First-principles data

Q: What does HSE06-D3(BJ)//r²SCAN+rVV10 give for the etch step Cl(g) → Cl (on the site's own Si), with the surface's Si-Si parted (the first reaction of Cl• near the Si-Si chain bond of (*Si)(*SiH)2SiCl) on Si(110) terminated with one H per outermost Si atom (1.25 nm² cell) (remark: not checked against measurements; without the halogen atom's spin-orbit coupling)?
A: The reaction energy (from the separated reactants to the product) is -1.66 eV.

Q: What does r2SCAN give for Ta diffusion along the coincidence-site-lattice interface between Mo(110) and β-Si₃N₄(0001) (matched at 15:2 surface cells, rotated by 19.5°, Si3N4 strained by 3.6% and 1.5%) (remark: this method missed its lab check; an idealized interface)?
A: The migration barrier of the pair of substitutional Ta and a vacancy on Mo sites (along [-111]) is 3.28 eV, the migration barrier of the pair of substitutional Ta and a vacancy on Mo sites (along [1-12]) is 3.28 eV, the migration barrier of the Ta interstitial or interstitialcy (along [-111]) is 4.97 eV and the migration barrier of the Ta interstitial or interstitialcy (along [1-12]) is 4.69 eV.